Simulation summary

CaMgSe₂ in #123; HLE17; calculated band gap Eg 2.01 eV